{"formula": "methylated amorphous SiO2 (a model of SiOCH), with 2.8 Si-CH3 and 1.4 OH per nm²", "case": "reaction HCOOH → O2CH* + H* (by O-H scission, opening one of the surface's Si-O bonds), 1.45 nm² cell", "xc": "r²SCAN+rVV10", "remark": "not checked against measurements; one patch of a glass that a learned potential made; the slab may have a lower form", "E(adsorbed products) − E(separated reactants) [eV]": 0.27}
{"formula": "iridium (Ir)", "sg": "Fm-3m", "case": "(310) slab, 15.8 Å slab, with a stepped cut in a cell of 7.19 × 7.19 Å at 115°, for the Ir atom 0.98 Å below the outermost atom", "xc": "DFT (r2SCAN)", "Bader charge [e]": -0.09, "minimum Ir-Ir distance [Å]": 2.659}
{"formula": "gas-phase dissociative ionization e⁻ + GeCl(NMe2)2 → GeCl(NMe2) + NMe2⁺ + 2 e⁻", "xc": "PBE0-D3(BJ)//ωB97X-D3(BJ)", "remark": "not checked against measurements; a ground state's spin is unsure; the ion is taken intact, though it has a lower isomer", "thermodynamic energy threshold E_thr at 0 K [eV]": 9.61}
{"formula": "clean Mo(110) surface", "case": "reaction Ru(tmm)(CO)3 → C7H5O3Ru* + H* (by C-H scission; Ru(tmm)(CO)3 = tricarbonyl(trimethylenemethane)ruthenium) at a full inhibitor layer of acetic acid (bound by AcOH → C2H3O* + O* + ½ H2; 3.9 per nm²), 1.54 nm² cell", "xc": "rev-vdW-DF2//r²SCAN+rVV10", "remark": "not checked against measurements; an unconfirmed saddle; the inhibitors move aside, over an unknown barrier", "apparent activation energy relative to the separated reactants [eV]": 0.30, "barrier height measured from the adsorbed state [eV]": 0.69, "inhibitor-induced shift in transition-state energy (inhibited minus uninhibited surface, each at its best site) [eV]": 4.91}
{"formula": "4H-SiC", "sg": "P63mc", "case": "B on C's site next to interstitial H, 4H polytype, charge -1, spin 1/2, on the quasi-cubic site of C, about Cs symmetry, nucleus: Si with 1 H at 1.70 Å, 3 C at 1.87 to 1.89 Å and 1 B at 1.99 Å, 1.7 Å from the atom with the most spin", "xc": "hybrid DFT (HSE06)", "remark": "this charge is never the stable one", "net spin within the atom's Voronoi cell [electrons]": 0.056, "s-projected spin magnetization within the atom's PAW sphere [electrons]": 0.014, "PAW-sphere p spin population of the atom [electrons]": 0.011, "integrated d spin density inside the atomic PAW sphere [electrons]": 0.012}
{"formula": "a-In–Ga–Zn–O with cation ratio In:Ga:Zn = 1:2:1", "case": "Ga atom (bonded to 4 O; 3.19 Å from the defect) at interstitial H (charge +1; as a hydroxyl; nearest metals Ga at 2.4 Å, Ga at 2.4 Å, Ga at 2.7 Å, Ga at 2.8 Å and Ga at 3.2 Å)", "xc": "DFT (r2SCAN)", "remark": "not checked against measurements; a learned potential made the glass; includes a lasting rearrangement of the glass; without the cell's charged background, about 0.2 eV higher per unit of positive charge; with the core hole its sign may differ", "Ga 1s binding energy shift without final-state effects, relative to the Ga average in the defect-free film [eV]": -0.23, "defect-induced initial-state shift in the Ga 1s binding energy of the same atom [eV]": -0.08}
{"formula": "hydrogenated a-SiCN containing 39 atom % H (Si36N22C28H54 supercell)", "case": "reaction Si-N + H2S → Si-SH + H-N of one molecule with one Si-N bond, at one 1.71 Å bond picked for a low transition state, with the attacked Si bonded to 4 N, and the leaving N to 1 H and 2 Si at angles of 112° and 127° to the bond, in the product", "xc": "r²SCAN+rVV10", "remark": "the glass is a bond-switching model; the attacked bond doesn't fully break; the product is barely a minimum", "Bader atomic charge Q of the attacked silicon centre [e]": 2.98, "net Bader charge on the departing N [e]": -1.72, "QTAIM charge of the molecule's S atom [e]": -0.56, "Bader charge of the transferred hydrogen [e]": 0.45}
{"formula": "dangling bond of N3≡Ga• type near the Al0.25Ga0.75N(0001)/Al2O3 interface", "case": "0.9 Å into the Al0.25Ga0.75N from interface 1, the Ga face, (0001), of Al0.25Ga0.75N against Al2O3, total charge 0, reaction: Ga-H + HF → Ga-F + H2", "xc": "RPBE", "remark": "one path at one site in one model; an end point may not be fully relaxed; not checked against measurements", "activation barrier in the forward direction [eV]": 0.26}
{"formula": "pristine W(110) compared to a-SiO2 with a surface OH density of 4.1 per nm²", "case": "initial uptake of trimethylaluminium after the inhibitor (dimethylamino)trimethylsilane (100 Pa; a full layer wherever it stays), precursor at 10 Pa", "xc": "transition-state theory on r²SCAN+rVV10 (no better than guessing on published processes)", "remark": "this method missed its lab check on sticking probabilities; first steps on ideal surfaces, not a film's selectivity; one patch of a glass that a learned potential made; the slab has a lower form; this approach missed its lab check on selectivity; uptake on SiO2 is rough; uptake on W(110) is rough", "lg of the substrate-to-substrate uptake rate ratio, W(110) divided by SiO2, T = 150 °C": 12.9}
{"formula": "gas-phase reaction WCl5(SMe) → WCl5 + SMe", "xc": "PBE0-D3(BJ)", "remark": "not checked against measurements; spin-orbit coupling is treated only roughly", "ΔH_diss(298 K) of the bond [kJ/mol]": 141.8, "entropy of reaction at 298 K and 1 bar [J/(mol K)]": 164}
{"formula": "gold dialuminide (AuAl2)", "sg": "Fm-3m", "case": "Au self-interstitial (Au_i)", "xc": "RPBE + defect scattering theory", "remark": "not checked against measurements; spin-orbit coupling would change it", "dρ_0/dc (c → 0) [μΩ cm per at.%]": 3.76}
{"formula": "(001) facet of CuCl2", "case": "reaction Cu* + 2 Cl* + 2 CO(g) → Cu vacancy + CuCl2(CO)2(g) at a top Cu atom (originally bonded to 4 Cl), 1.67 nm² cell", "xc": "rev-vdW-DF2//r²SCAN+rVV10", "remark": "not checked against measurements; a lower magnetic state may exist; its electronic state is in doubt", "overall ΔE per removed atom [eV]": 1.78}
{"formula": "amorphous InGaZnO4 of low density (4.75 g/cm³)", "case": "Ga atom (bonded to 5 O; to 4 O without the defect; 3.92 Å from the defect) at an O vacancy holding two H (charge 0; as two H on metals; the missing O was bonded to 2 In and 1 Ga; nearest metals Ga at 1.7 Å, In at 2.0 Å, In at 2.4 Å, Ga at 3.3 Å and Zn at 3.8 Å)", "xc": "DFT (r2SCAN)", "remark": "such values missed their lab check; a learned potential made the glass", "C_Q (e²qQ/h) of ⁷¹Ga [MHz]": 10.0, "electric field gradient asymmetry parameter": 0.80}
{"formula": "AuAl", "sg": "P21/m", "case": "Cl on Al's site, the 2e Al site whose nearest neighbor is Au at 2.61 Å, cell with β = 92°", "xc": "r²SCAN + defect scattering theory", "remark": "not checked against measurements", "Tr(Δρ_0)/(3c) (c → 0) [μΩ cm per at.%]": 32.8, "Δρ_0,a/c in the dilute limit [μΩ cm per at.%]": 49.1, "dilute-limit defect resistivity per at.% for current along b [μΩ cm per at.%]": 31.2, "specific residual resistivity along the c axis (dilute limit) [μΩ cm per at.%]": 18.0}
{"formula": "zinc blende boron nitride", "case": "N vacancy, charge +1, no free-carrier scattering, 1e20 defects/cm³, 300 K, relaxation-time approximation", "xc": "HSE06 (partly with r²SCAN force constants) + T-matrix and Boltzmann transport", "remark": "the same calculation in r2SCAN missed its lab check on dopants that give free carriers; the defect's scattering is probably a little low; from a small supercell, whose images affect the defect strongly; a lower structure may have been missed; this charge state may not be the stable one", "50% accumulation frequency of the lattice thermal conductivity [THz]": 6.3, "Λ_ph at 50% cumulative κ_ph [nm]": 630}
{"formula": "an O vacancy near the interface of SiO2 on 4H-SiC(1-100)", "case": "4.6 Å into the amorphous SiO2 from interface 2, at a site bonded to 2 Si", "xc": "hybrid DFT (HSE06)", "remark": "one site in one model", "spin-only total magnetic moment of the supercell, charge state 0 [μB]": 0.00, "shortest distance between Si atoms on opposite sides of the vacancy, charge state 0 [Å]": 2.97}